Calculated properties

With PET-OMAD-S (machine-learned potential), we obtain for Pd5PtGe3 [Amm2] (-3% biaxial strain in the (001) plane) a strain energy Es of 11.15 meV/atom and an avg. in-plane stress (+ = tension) of -3.858 GPa.
Calculations on TaWN2 [#25] with r2SCAN yield a DOS within ~0.2 eV of EF of 0.378 states/eV per atom and a ⟨vF⟩ of 5.161 10⁵ m/s.
With r²SCAN+D3(BJ), we obtain for a two-dimensional crystal of Zr4SSeTe6 a work function Φ of 4.96 eV.
With PET-OMAD-S (machine-learned potential), we obtain for MgHg2N2 [#164] a lowest q = 0 optical phonon frequency ν_opt (minus sign if imaginary) of 55.74 cm⁻¹.